At the r2SCAN+rVV10+SOC level, GaInN3Sc [C2/m, no. 12] (remark: doubtful: it includes the strain energy of another functional's geometry) shows an energy relative to the Imm2 order of -8.265 meV/atom.

According to rigid-ion Morse (force field), MgO3Zn2 [Cc, no. 9] has an energy relative to the Imm2 order of -0.077 meV/atom.

At the r2SCAN+rVV10 level, CHf2N2Zr [C2/m, no. 12] (C2/m order) (remark: doubtful: it includes the strain energy of another functional's geometry) shows an energy relative to the Imm2 order of -0.120 meV/atom.

According to PBEsol+D3(BJ), ordered In0.4Ga0.4Al0.2P [F222, no. 22] (remark: doubtful: it includes the strain energy of another functional's geometry) has an energy relative to the Imm2 order of -2.800 meV/atom.

According to PBE, ordered Sr0.5Ca0.5SnO3 [Pmma, no. 51] (Pmma order with 33% unlike pairs) (remark: doubtful: it includes the strain energy of another functional's geometry) has an energy relative to the Imm2 order of 2.988 meV/atom.

According to r²SCAN, AlInN3Sc [C2/m, no. 12] (remark: doubtful: it includes the strain energy of another functional's geometry) has an energy relative to the Imm2 order of -8.476 meV/atom.

At the LDA level, Al2GaSb3 [Cm, no. 8] (Cm order) (remark: doubtful: it includes the strain energy of another functional's geometry) shows an energy relative to the Imm2 order of -0.283 meV/atom.

According to r²SCAN, Hg3S2Se [Cm] (remark: doubtful: it includes the strain energy of another functional's geometry) has an energy relative to the Imm2 order of 1.727 meV/atom.